DFT-PBE run on KNaNiF4 (potassium sodium nickel fluoride) in Fmm2, no. 42, -1.5% biaxial strain in the (001) plane, other dimensions held finished: effective mass of electrons = 8.01 m₀